Computed values

When As substituting for Sn in A15 Nb3Sn [Pm-3n] (1 in 8) is calculated with r2SCAN, the energy of substitution is -0.80 eV. When Fe replacing Mo (Fe$_{\mathrm{Mo}}$) in MoNb$_{2}$S$_{8}$W [Pmm2] (sublattice concentration 1/4) is calculated with vdW-DF2 (remark: doubtful: it includes the strain energy of another functional's geometry), the energy of substitution is 1.53 eV. We ran PBE+D3(BJ) on Al replacing Zn (Al$_{\mathrm{Zn}}$) (site 2 of 3) in ordered Cd$_{0.25}$Zn$_{0.75}$O [R3m] (sublattice concentration 1/12) and found that its energy of substitution is -2.90 eV. When Ta replacing Zr (Ta$_{\mathrm{Zr}}$) in C$_{2}$SiZr [P6$_{3}$mc] (sublattice concentration 1/8) is calculated with PET-OMat-S (machine-learned potential), the energy of substitution is 0.03 eV. When S replacing Br (S$_{\mathrm{Br}}$) (site 2 of 2) in BrCl$_{2}$Li$_{3}$ [P3m1] (sublattice concentration 1/8) is calculated with PBE, the energy of substitution is 2.88 eV. We ran PET-OMat-S (machine-learned potential) on Mg replacing Ga (Mg$_{\mathrm{Ga}}$) in gallium mononitride [Cmc2$_{1}$] (biaxial ε$_{∥}$ = -1.2% on (11$\bar{2}$0), doping level 1/16) and found that its energy of substitution is 0.37 eV. When Ge substituting for Si (4-fold site) in CoNiSi4 [R-3m] (1 in 16) is calculated with PBEsol, the energy of substitution is 0.63 eV. We ran LDA on Br replacing Te (Br$_{\mathrm{Te}}$) (site 1 of 3) in ordered Sb$_{2}$Se$_{1.5}$Te$_{1.5}$ [Pm] (sublattice concentration 1/12) (remark: doubtful: it includes the strain energy of another functional's geometry) and found that its energy of substitution is -0.71 eV. When Ga replacing Zn (Ga$_{\mathrm{Zn}}$) (site 2 of 3) in ordered Mg$_{0.4}$Zn$_{0.6}$O [R3m] (sublattice concentration 1/9) is calculated with PBE, the energy of substitution is -0.01 eV. We ran LDA on S substituting for Te in Sb3TeSe2 [P-3m1] (1 in 8) (remark: doubtful: it includes the strain energy of another functional's geometry) and found that its energy of substitution is -0.19 eV. When Ba replacing Sr (Ba$_{\mathrm{Sr}}$) in O$_{6}$RuSr$_{2}$Ti [P4/mmm] (sublattice concentration 1/8) is calculated with PBE, the energy of substitution is 0.37 eV. We ran LDA on Au replacing Cd (Au$_{\mathrm{Cd}}$) in cadmium germanium diphosphide chalcopyrite (sublattice concentration 1/8) (remark: doubtful: it includes the strain energy of another functional's geometry) and found that its energy of substitution is 0.65 eV.